With HISS+SOC, we obtain for the (100) surface of KInTe2 (I4/mcm) (17.1 Å film) a theoretical energy gap of 2.09 eV.

With r²SCAN, we obtain for the point defect Vac_Sb^{×} (site 1 of 2) in B7P4AsSb2 (Cm) (28-atom supercell) a mean outward NN displacement Δr around the defect of 0.095 Å and a maximum atomic displacement in the host lattice of 0.200 Å.

Calculations on Bi3SbO2S4 (Cm) with GW (G₀W₀@r2SCAN) yield a median of the energy distribution of optical transitions of 4.449 eV.

Calculations on the (10-10) surface of Mg5In (R32) (9.5 Å film) with MS1 yield a density of electronic states g(E) within roughly 0.2 eV on either side of the Fermi level of 0.427 states/eV per atom.

Calculations on the point defect Ba_Sr in Sr4As2Te (Fd-3m) (dopant: Ba, 12.5%) with WC yield a theoretical maximum gap around the Fermi energy of 1.160 eV and a theoretical energy of the lowest unoccupied state relative to the highest occupied state of 1.160 eV.

With BEEF-vdW, we obtain for the point defect Ta_Mo^{×} (site 2 of 4) in Mo3Ta (P4/mmm) (32-atom supercell) a density of electronic states g(E) within roughly 0.4 eV on either side of the Fermi level of 0.526 states/eV per atom.

Calculations on Ti5Rh3 (P63/mcm) with r²SCAN yield a unit cell dimension a of 7.560 Å and a unit-cell parameter c of 5.061 Å.

Calculations on ScRbTe2 (P63/mmc) with r2SCAN+D3(BJ) yield an effective mass of electrons of 0.65 m_0.

With DFT-LDA, we obtain for Mg substituting for Pt in PtTe (R-3m) (7.14% Mg) a density of electronic states g(E) within roughly 0.4 eV on either side of the Fermi level of 0.495 states/eV per atom.

With BLYP, we obtain for ZrAg2K2Te4 (C222) (remark: doubtful) an effective mass of electrons of 0.54 m_0.

Calculations on Mn substituting for Bi in La2BiSbTe2 (P-4m2) (1 in 4) with r2SCAN+rVV10 (remark: doubtful) yield a substitution energy E_sub of 1.38 eV.

Calculations on the point defect N_O (next to 1 H and 1 Se) in potassium biselenite (P-1) (site fraction 1/12) with r2SCAN+D3(BJ)-ATM yield a M_tot per cell of 1 μB and a maximum local spin moment of 0.599 μB.